Task: estimate the MS2 result for the (1 0 0) surface plane of TiSi2-type titanium digermanide (6.2 Å film).
Answer: DOS within ~0.2 eV of E_F 0.766 states/eV per atom